Calculated properties

r2SCAN-D4/SMD//B3LYP-D4 with no outer waters run on aqueous conversion of [MoO3Cl]⁻ (tetrahedral, singlet) to [MoO2Cl(OH)2(H2O)]⁻ (octahedral, singlet), reaction balanced with liquid water (remark: not checked against measurements) finished: standard free energy change ΔG° at 25 °C = 21.4 kJ/mol
LC-ωPBE-D3(BJ)/SMD//B3LYP-D4 with no outer waters run on aqueous conversion of [BaF(OH)(H2O)7] (distorted tricapped trigonal prismatic, singlet) to [BaF(OH)(H2O)6] (square antiprismatic, singlet), reaction balanced with liquid water (remark: not checked against measurements) finished: standard free energy change ΔG° at 25 °C = -21.5 kJ/mol
r2SCAN-D4/SMD//B3LYP-D4 with no outer waters run on aqueous conversion of [TiO(NO3)(OH)(H2O)3] (distorted octahedral, singlet, ligand bound by 1 O) to [Ti(NO3)(OH)3(H2O)2] (octahedral, singlet, ligand bound by 1 O), balanced by liquid water; ligand, in any protonation state: nitrate (remark: not checked against measurements) finished: standard free energy change ΔG° at 25 °C = -14.6 kJ/mol
LC-ωPBE-D3(BJ)/SMD//B3LYP-D4 with no outer waters run on aqueous conversion of [Zr(C2H3O2)2(OH)2(H2O)] (distorted pentagonal bipyramidal, singlet, ligand bound by 4 carboxyl O) to [Zr(C2H3O2)2(OH)2(H2O)3] (pentagonal bipyramidal, singlet, ligand bound by 2 carboxyl O), balanced by liquid water; ligand, in any protonation state: acetate (remark: not checked against measurements) finished: standard free energy change ΔG° at 25 °C = 31.0 kJ/mol
ωB97M-V/SMD//B3LYP-D4 with no outer waters run on aqueous conversion of [Cu(C4H4NO2)(H2O)4]⁺ (square pyramidal, doublet, ligand bound by 1 amide N) to [Cu(C4H4NO2)(H2O)3]⁺ (square planar, doublet, ligand bound by 1 amide N), balanced by liquid water; ligand, in any protonation state: succinimidate (remark: not checked against measurements) finished: standard free energy change ΔG° at 25 °C = 10.6 kJ/mol
LC-ωPBE-D3(BJ)/SMD//B3LYP-D4 with no outer waters run on aqueous conversion of [Y(OH)2(H2O)5]⁺ (capped octahedral, singlet) to [Y(OH)2(H2O)4]⁺ (octahedral, singlet), reaction balanced with liquid water (remark: not checked against measurements) finished: standard free energy change ΔG° at 25 °C = -2.8 kJ/mol
ωB97M-V/SMD//B3LYP-D4 with no outer waters run on aqueous conversion of [Hf(NO2)(OH)3(H2O)2] (distorted octahedral, singlet, ligand bound by 1 O) to [Hf(NO2)(OH)3(H2O)] (octahedral, singlet, ligand bound by 2 O), balanced by liquid water; ligand, in any protonation state: nitrite (remark: not checked against measurements) finished: standard free energy change ΔG° at 25 °C = 4.3 kJ/mol
ωB97M-V/SMD//B3LYP-D4 with no outer waters run on change from [NbO(OH)3(H2O)2] (distorted octahedron, spin multiplicity 1) to [NbO(OH)3(H2O)] (trigonal bipyramid, spin multiplicity 1) in aqueous medium, reaction balanced with liquid water (remark: not checked against measurements) finished: standard free energy change ΔG° at 25 °C = -0.7 kJ/mol
r2SCAN-D4/SMD//B3LYP-D4 with no outer waters run on aqueous conversion of [Ni(C2H6O7P2)(H2O)4] (octahedral, triplet, ligand bound by 2 phosphoryl O, protonated at alcohol O and phosphoryl O ×2) to [Ni(C2H6O7P2)(H2O)5] (octahedral, triplet, ligand bound by 1 phosphoryl O, protonated at alcohol O and phosphoryl O ×2), balanced by liquid water; ligand, in any protonation state: 1-hydroxyethane-1,1-diphosphonate (remark: not checked against measurements) finished: standard free energy change ΔG° at 25 °C = 20.1 kJ/mol
PBE0-D3(BJ)/SMD//B3LYP-D4 with no outer waters run on aqueous conversion of [Cd(CH2N5)(H2O)5]⁺ (distorted octahedral, singlet, ligand bound by 1 ring N) to [Cd(CH2N5)(H2O)5]⁺ (octahedral, singlet, ligand bound by 1 ring N), ligand, in any protonation state: 5-aminotetrazolate (remark: not checked against measurements) finished: standard free energy change ΔG° at 25 °C = -2.7 kJ/mol
LC-ωPBE-D3(BJ)/SMD//B3LYP-D4 with no outer waters run on aqueous conversion of [Fe(NH3)5(H2O)]³⁺ (octahedral, doublet) to [Fe(NH3)5(H2O)]³⁺ (octahedral, sextet) (remark: not checked against measurements) finished: standard free energy change ΔG° at 25 °C = 7.3 kJ/mol
r2SCAN-D4/SMD//B3LYP-D4 with no outer waters run on aqueous conversion of [Bi(HO2)2(H2O2)(OH)] (distorted seesaw, singlet, ligand bound by 2 O and 1 OH, protonated at O ×3 and coordinated O) to [Bi(HO2)2(H2O2)(OH)(H2O)] (square pyramidal, singlet, ligand bound by 2 O and 1 OH, protonated at O ×3 and coordinated O), balanced by liquid water; ligand, in any protonation state: peroxide (remark: not checked against measurements) finished: standard free energy change ΔG° at 25 °C = 10.4 kJ/mol
LC-ωPBE-D3(BJ)/SMD//B3LYP-D4 with no outer waters run on aqueous conversion of [MoO3(C2H3O2)(C2H4O2)]⁻ (distorted octahedral, singlet, ligand bound by 3 carboxyl O, protonated at carboxyl O) to [MoO2(C2H3O2)2(OH)]⁻ (octahedral, singlet, ligand bound by 3 carboxyl O), balanced by liquid water; ligand, in any protonation state: acetate (remark: not checked against measurements) finished: standard free energy change ΔG° at 25 °C = -3.3 kJ/mol
PBE0-D3(BJ)/SMD//B3LYP-D4 with no outer waters run on aqueous conversion of [TiOCl3(H2O)2]⁻ (distorted octahedral, singlet) to [TiOCl3]⁻ (tetrahedral, singlet), reaction balanced with liquid water (remark: not checked against measurements) finished: standard free energy change ΔG° at 25 °C = -5.2 kJ/mol
r2SCAN-D4/SMD//B3LYP-D4 with no outer waters run on aqueous conversion of [Sc(C2H5NO2)(OH)(H2O)4]²⁺ (pentagonal bipyramidal, singlet, ligand bound by 2 carboxyl O, protonated at amine N) to [Sc(C2H4NO2)(H2O)5]²⁺ (capped trigonal prismatic, singlet, ligand bound by 1 amine N and 1 carboxyl O), balanced by liquid water; ligand, in any protonation state: glycinate (remark: not checked against measurements) finished: standard free energy change ΔG° at 25 °C = 14.2 kJ/mol
ωB97M-V/SMD//B3LYP-D4 with no outer waters run on aqueous conversion of [Cd(C2O4)(H2O)4] (octahedral, singlet, ligand bound by 2 carboxyl O) to [Cd(C2O4)(H2O)5] (pentagonal bipyramidal, singlet, ligand bound by 2 carboxyl O), balanced by liquid water; ligand, in any protonation state: oxalate (remark: not checked against measurements) finished: standard free energy change ΔG° at 25 °C = 3.5 kJ/mol
PBE0-D3(BJ)/SMD//B3LYP-D4 with no outer waters run on aqueous conversion of [Cu(C3H4N2)(H2O)3]⁺ (roughly seesaw, singlet, ligand bound by 1 ring N, protonated at ring N) to [Cu(C3H4N2)(H2O)]⁺ (linear, singlet, ligand bound by 1 ring N, protonated at ring N), balanced by liquid water; ligand, in any protonation state: pyrazole (remark: not checked against measurements) finished: standard free energy change ΔG° at 25 °C = -10.7 kJ/mol
ωB97M-V/SMD//B3LYP-D4 with no outer waters run on aqueous conversion of [Cu(H2NSO3)(H2O)5]⁺ (octahedral, doublet, ligand bound by 1 amide N) to [Cu(H2NSO3)(H2O)4]⁺ (square pyramidal, doublet, ligand bound by 1 amide N), balanced by liquid water; ligand, in any protonation state: sulfamate (remark: not checked against measurements) finished: standard free energy change ΔG° at 25 °C = 5.5 kJ/mol
ωB97M-V/SMD//B3LYP-D4 with 12 explicit outer waters and a learned potential's vibrations run on aqueous conversion of [Sb(SO4)(OH)(H2O)3] (square pyramidal, singlet, ligand bound by 1 sulfuryl O) to [Sb(HSO4)(OH)2(H2O)2] (square pyramidal, singlet, ligand bound by 1 sulfuryl O, protonated at sulfuryl O), balanced by liquid water; ligand, in any protonation state: sulfate (remark: not checked against measurements; unsure by about 10 kJ/mol) finished: standard free energy change ΔG° at 25 °C = 35.0 kJ/mol
r2SCAN-D4/SMD//B3LYP-D4 with no outer waters run on aqueous conversion of [Mn(C2H6O7P2)(H2O)4] (octahedral, sextet, ligand bound by 2 phosphoryl O, protonated at alcohol O and phosphoryl O ×2) to [Mn(C2H6O7P2)(H2O)5] (octahedral, sextet, ligand bound by 1 phosphoryl O, protonated at alcohol O and phosphoryl O ×2), balanced by liquid water; ligand, in any protonation state: 1-hydroxyethane-1,1-diphosphonate (remark: not checked against measurements) finished: standard free energy change ΔG° at 25 °C = 17.6 kJ/mol
LC-ωPBE-D3(BJ)/SMD//B3LYP-D4 with no outer waters run on aqueous conversion of [In(C6H4NO2)(H2O)4]²⁺ (octahedral, singlet, ligand bound by 1 carboxyl O and 1 ring N) to [In(C6H4NO2)(H2O)5]²⁺ (capped trigonal prismatic, singlet, ligand bound by 1 carboxyl O and 1 ring N), balanced by liquid water; ligand, in any protonation state: picolinate (remark: not checked against measurements) finished: standard free energy change ΔG° at 25 °C = 18.1 kJ/mol
LC-ωPBE-D3(BJ)/SMD//B3LYP-D4 with no outer waters run on aqueous conversion of [As(C3H2O4)(OH)4]⁻ (trigonal bipyramidal, singlet, ligand bound by 1 carboxyl O) to [AsO2(C3H3O4)(OH)]⁻ (tetrahedral, singlet, ligand bound by 1 carboxyl O, protonated at carboxyl O), balanced by liquid water; ligand, in any protonation state: malonate (remark: not checked against measurements) finished: standard free energy change ΔG° at 25 °C = 4.4 kJ/mol
ωB97M-V/SMD//B3LYP-D4 with no outer waters run on the aqueous conversion of [Ge(C4H4O6)(OH)2(H2O)] (trigonal bipyramidal, singlet, ligand bound by 1 alcohol O and 1 carboxyl O, protonated at alcohol O and carboxyl O) to [Ge(C4H5O6)(OH)3] (tetrahedral, singlet, ligand bound by 1 alcohol O, protonated at alcohol O and carboxyl O ×2), balanced by liquid water; ligand, in any protonation state: L-tartrate (remark: not checked against measurements) finished: standard free energy change ΔG° at 25 °C = 12.0 kJ/mol
ωB97M-V/SMD//B3LYP-D4 with no outer waters run on aqueous conversion of [TiF5(H2O)]²⁻ (octahedral, doublet) to [TiF5]²⁻ (trigonal bipyramidal, doublet), reaction balanced with liquid water (remark: not checked against measurements) finished: standard free energy change ΔG° at 25 °C = 7.8 kJ/mol